DFT results

Ag2 Au5 (001) in C2/c, 11.2 Å film by r2SCAN meta-GGA -> work function φ 4.71 eV
Mg5 O6 Zn1 (110) in P4̄m2, 4.0 Å film by HSE06 hybrid DFT -> average nearest-neighbor distance ⟨d_NN⟩ 1.848 angstrom, z_max − z_min of the slab's atomic positions 1.897 angstrom, min. internuclear distance 1.793 angstrom
δ-Al₃Ni₂ in P3̄m1, Sn_Al (11-fold site), 1 in 18 by rev-vdW-DF2 -> D(E) averaged from about 0.4 eV below to about 0.4 eV above E_F 0.272 states/eV per atom
NbMo2Al8 in C2/m, (100) surface, 9.1 Å film by r2SCAN meta-GGA -> specific surface energy 2.23 J/m^2
Li5 N4 Re1 (010) in Pmmn, 10.0 Å film by HSE06 hybrid DFT -> theoretical lowest direct bandgap 3.398 eV
Cs2 Po5 (001) in C2/m, 10.6 Å film by vdW-DF-C09 -> conduction band minimum below the vacuum level 2.77 eV
Co1 Ge2 Zr2 in C2/m by r2SCAN meta-GGA -> ΔE_f -0.75 eV per atom
ThSi2 in P6/mmm, (10-11) surface, 10.7 Å film by SevenNet-0 (machine-learned potential) -> specific surface energy 0.63 J/m^2
Cu2 F8 Zr1 (101) in I422, 9.4 Å film by DFT (PBEsol) -> net magnetization 0.18 Bohr magnetons per atom
GeTe in R-3m, sheet, 1 layer by HSE06 hybrid DFT -> conduction band minimum below the vacuum level 3.70 eV; vs observed: GeTe (R3m): electron affinity 4.2 eV (2e+20 carriers per cm³, from Al-Al2O3-GeTe junction, tunnelling)
Cu6 Pd1 Rh1 in P4/mmm, neutral Rh_Pd, 32-atom cell, from the pure elements by DFT (PBEsol) -> formation enthalpy 0.62 eV
Ca1 P3 (100) in C2/m, 7.9 Å film by HSE12s -> conduction band minimum below the vacuum level 3.93 eV